Computed values

At the rSCAN level, Al4P3As (P3m1) shows a cell volume per atom of 21.1 Å3/atom.